Formula; Symmetry; System; Theory; (1+/1−) CTL above the VBM [eV]; (1+/1−) CTL below the CBM [eV]
Bi3Ga5O12; Ia-3d, #230; Sn incorporated on the Bi sublattice (Sn_Bi); r²SCAN with HSE06 band edges; 2.39; 2.02